DFT results

Crystal	Symmetry	Functional	Volume [Å3/atom]
CdPt₃O₆	Cmmm	r2SCAN meta-GGA	12
Pt₄CuAl	Cm	DFT-LDA	14
Zn₂GaO₂N	Cmc2₁	r2SCAN meta-GGA	12
LuGaAs₂	P3m1	r2SCAN+rVV10	23
Ag2Nb3O7F3	Cc	r2SCAN+rVV10	13
Y2IrGe6	Cmce	r2SCAN meta-GGA	20
LaNiIrGa₂	P4/nmm	r2SCAN meta-GGA	18
barium cuprate	Cmcm	r2SCAN+U	16